Computed values

Au2AgN in P4/mmm was studied in SevenNet-0 (machine-learned potential), where its E_f equals 0.70 eV atom⁻¹.